Simulation summary

When SiH3(NMe2) adsorbed on TiN(111), with a full layer of O in the places of the next N (coverage 1.08 per nm², intact) is calculated with vdW-DF2 (remark: an idealized termination; a bond of the surface opens), the minimum N-Ti distance between adsorbate N and surface Ti is 2.17 Å.

When SiH2(NMe2)2 adsorbed on bare anatase TiO2(101) (molecular adsorption, coverage 0.86 nm⁻²) is calculated with r2SCAN+rVV10 (remark: partly dissociated, with a bond stretched by over 18%), the minimum N-Ti distance between adsorbate N and surface Ti is 2.16 Å, the minimum Si-O distance between adsorbate Si and surface O is 1.67 Å, the largest change in Si-N bond length on adsorption is 0.314 Å, the largest change in C-N bond length on adsorption is 0.035 Å and the largest change in Si-H bond length on adsorption is -0.021 Å.

We ran optB88-vdW on pyrrole adsorbed on bare C54-TiSi2(001) (molecular adsorption, coverage 0.64 nm⁻²) (remark: the thin slab distorts; the surface is metastable, as it has a lower form) and found that its minimum N-Ti distance between adsorbate N and surface Ti is 2.25 Å.